Crystal, Space group, Case, measured, Theory, Remark, Result
Al3 Cu1 Nb1 Ta1, "R3m, rhombohedral", -1% uniaxial strain along [1-100], -, DFT (PBEsol), -, "energy relative to the unstrained cell 1.379 meV/atom; uniaxial stress, positive in tension -2.980 GPa"
B2 Ba2 Ca1 S2 Se4, "P-1, triclinic", -, -, HISS, -, mean electron effective mass 0.82 electron masses
ilmenite-type nickel titanate, -, +4.5% uniaxial strain along [1-100], "unstrained NiTiO3 (R-3): ordered moment = 2.3 μB (for Ni, neutron diffraction)", r2SCAN meta-GGA, not the ground state, "largest spin moment on one atom 1.658 μB; energy relative to the unstrained cell 14.78 meV/atom; uniaxial stress, positive in tension 10.52 GPa"
Co4Ni, Immm, "+2.4% biaxial strain in the (100) plane, other dimensions held", -, PET-OMat-S (machine-learned potential), -, lowest optical phonon at the zone centre (negative if imaginary) 105.8 cm⁻¹